DFT results

PET-OMAD-S (machine-learned potential) run on Ga6N3P2As (Pm), neutral P vacancy (site 1 of 2), 24-atom cell, from the pure elements finished: defect formation energy = 1.98 eV
OFR2 run on SnGa₅Ba₅ (No. 187), neutral interstitial barium (Baᵢ), 33-atom cell, μi = μi(pure element) (remark: doubtful: it includes the strain energy of another functional's geometry) finished: defect formation energy = 1.83 eV
r²SCAN run on AlIn₄ScN₆ (No. 5), neutral indium-site vacancy (V_In) (site 3 of 4), 36-atom cell, μi = μi(pure element) finished: defect formation energy = 5.93 eV
r²SCAN run on SnPb₅Se₃Te₃ (No. 8), neutral tin antisite on the tellurium site (Sn_Te) (site 1 of 3), 36-atom cell, μi = μi(pure element) finished: defect formation energy = 2.17 eV